* ordered InSbSe1.5Te1.5 (P1), S on the Te site (site 3 of 3), site fraction 1/9: r2SCAN (remark: doubtful: the cells may differ in a second way, such as a distortion that only some of them made, so their differences needn't come from the stated change) DOS within ~0.4 eV of EF 0.124 states/eV per atom
* Ta3Al (Cmcm): r2SCAN average volume per atom 17 Å^3/atom
* Cs2PbSn2Te4 (C2/m): HSE06 computed smallest valence-to-conduction band gap at the same k-point 1.244 eV
* MgPdNiO4 (Imma), Pt on the Pd site, site fraction 1/4: PBEsol DOS within ~0.4 eV of EF 0.340 states/eV per atom, spin polarization ratio near the Fermi energy 34.72 %, net μ_spin per cell 7.311 μ_B, largest atomic spin magnetic moment 1.418 μ_B
* PdNiCu2 (R-3m), (11-20) surface, 6.5 Å film: AM05 DOS within ~0.2 eV of EF 1.016 states/eV per atom, spin polarization ratio near the Fermi energy -30.40 %, largest atomic spin magnetic moment 0.362 μ_B
* SrSiO3 (strontium metasilicate) (Pna21), (010) face, 5.6-Å-thick slab: HSE06 electron affinity 1.2 eV
* In2AlP3 (Cm): HSE06 computed VBM–CBM gap 2.2 eV
* In7Sn2 (P-31m): PBEsol DOS within ~0.4 eV of EF 0.497 states/eV per atom